PBEsol+D3(BJ) predicts that AgZn₅ (P6̄2m) (remark: doubtful: it includes the strain energy of another functional's geometry) has a formation energy from the elements of -0.04 eV/atom. PBEsol predicts that MnFe2PtNi2 (P4mm) (+1% biaxial strain in the (001) plane) (remark: doubtful) has a density of states within about 0.4 eV of the Fermi energy of 0.949 states/eV per atom, a maximum site-projected spin moment of 3.273 μB, a strain energy per atom of 1.509 meV atom⁻¹ and an average in-plane stress (σ_xx + σ_yy)/2 (tensile > 0) of 2.134 GPa. r²SCAN-L gives ScTiMn2 (P4/mmm) (remark: doubtful) a density of states within about 0.2 eV of the Fermi energy of 1.015 states/eV per atom, a Fermi-surface average of v_F of 2.839 10⁵ m/s, a spin polarisation near the Fermi level of -74.03 % and a maximum site-projected spin moment of 1.813 μB. HSE06 predicts that Rb₂NiBr₅ (I4mm) has a maximum site-projected spin moment of 1.125 μB. r2SCAN gives Li₄Nb₄SO₇ (Cm) (+2.25% equibiaxial strain in (001), other strain components zero) (remark: doubtful) an electron effective mass of 2.71 m_e. rev-vdW-DF2 gives GeSb₆S₁₀ (R3̄m) (biaxially strained by +1.5% in the (0001) plane) a volume of 24.1 Å³ per atom. PBEsol predicts that tetragonal perovskite SnTiO₃ has a θ_D^el of 373.2 K. LDA predicts that chromium hexafluoride (R3̄) (biaxially strained by +1.5% in the (112̄0) plane) has a strain energy per atom of 0.835 meV atom⁻¹ and an average in-plane stress (σ_xx + σ_yy)/2 (tensile > 0) of 0.761 GPa. PBEsol gives PrPtPdMg (P6₃mc) a density of states within about 0.2 eV of the Fermi energy of 2.379 states/eV per atom, a spin polarisation near the Fermi level of 82.67 % and a maximum site-projected spin moment of 1.888 μB. PBEsol predicts that CuInSn₂O₆ (R3) has a formation energy from the elements of -1.43 eV/atom. optB88-vdW gives HfTiZr₂Ta₄Ge₄ (P4mm) (uniaxial [100] strain of +2%) a density of states within about 0.4 eV of the Fermi energy of 0.551 states/eV per atom. GFN1-xTB (tight binding) gives ordered AlP₀.₅As₀.₅ (Pmn2₁) (uniaxial ε_[010] = +2.4%, ε_⊥ = 0) a strain energy per atom of 4.355 meV atom⁻¹ and a uniaxial stress (+ tensile, − compressive) of 2.662 GPa. LAK predicts that Pb₄GeSe₄Te (R3m) (remark: doubtful: it includes the strain energy of another functional's geometry) has a formation energy from the elements of -0.45 eV/atom. r2SCAN gives Ta₃Zr₂CN₄ (P3m1) a density of states within about 0.2 eV of the Fermi energy of 0.508 states/eV per atom, a G_VRH of 173.0 GPa, a polycrystalline Young's modulus (Hill) of 432.4 GPa, an elastic tensor component C11 of 543.0 GPa, an elastic tensor component C12 of 170.8 GPa and an elastic tensor component C13 of 108.1 GPa. PET-MAD-S 1.6 (machine-learned potential) gives La₄AuAg₂In (R3̄m) a K_0 of 56 GPa. HSE06 gives ScBiO₃ (Cc) (uniaxial [001] strain of +1.5%) a calculated min. direct gap of 4.002 eV. r²SCAN+D3(BJ) predicts that samarium disulfide (P4/nmm) has a net magnetization of 1.72 μ_B/atom. HSE06+D3 gives γ-indium monoselenide (biaxially strained by +2.4% in the (101̄0) plane) an out-of-plane strain normal to (101̄0) of -0.877 %. LDA predicts that C4H8N2O2Se (P-1) (-3% uniaxial strain along [010]) has a harmonic average of the effective mass of holes over crystal directions of 3.627 m_e. PBEsol predicts that Hf₂FeCo₆ (C2/m) (biaxially strained by +3% in the (010) plane) (remark: doubtful) has a strain energy per atom of 20.80 meV atom⁻¹. r2SCAN gives RuTiTaO₆ (P4₂nm) a net magnetization of 0.11 μ_B/atom. SevenNet-0 (machine-learned potential) gives YCu₂O₄ (I4₁/a) (biaxially strained by -1.5% in the (001) plane) a volume of 11.0 Å³ per atom. PET-OMat-S (machine-learned potential) predicts that VPd₄Au₃ (Fmmm) (biaxially strained by -1% in the (001) plane) has a strain energy per atom of 1.497 meV atom⁻¹ and an average in-plane stress (σ_xx + σ_yy)/2 (tensile > 0) of -1.532 GPa. N12-SX predicts that CaNb₂S₆ (C2/m) has a calculated energy band gap of 1.80 eV. r2SCAN predicts that Ge2Si2C (Imm2) (at 8 GPa) has a volume of 15.9 Å³ per atom. MACE-MPA-0 (machine-learned potential) gives SrIr₂In₉ (P6/mmm) (biaxially strained by +2.4% in the (112̄0) plane) a strain energy per atom of 4.230 meV atom⁻¹ and an average in-plane stress (σ_xx + σ_yy)/2 (tensile > 0) of 1.095 GPa. MS2 gives CsNbS₂ (P6̄m2) a formation energy from the elements of -1.20 eV/atom. HSE06 gives Ni₂CuIn₄ (R3̄m) a density of states within about 0.2 eV of the Fermi energy of 0.400 states/eV per atom. SCAN+rVV10 predicts that iron digermanide (I4/mcm) has a volume of 13.8 Å³ per atom. PBEsol gives Y₃ScO₆ (R3) (uniaxial [0001] strain of +0.8%) (remark: doubtful) a harmonic average of the effective mass of holes over crystal directions of 2.560 m_e. HSE06 gives Ge₂H₇NS (Cc) a calculated energy band gap of 3.90 eV. LDA gives CsRbCu4Cl4I2 (Pm) (remark: doubtful: it includes the strain energy of another functional's geometry) a formation energy from the elements of -1.02 eV/atom.